Simulation summary

Within Stillinger-Weber (force field), Hg6S3SeTe2 (space group P3m1) is found to have a volume of 28 Å³ per atom.